Calculated properties

Pt2Zn [P2/m] / DFT-r2SCAN / bulk modulus 220 GPa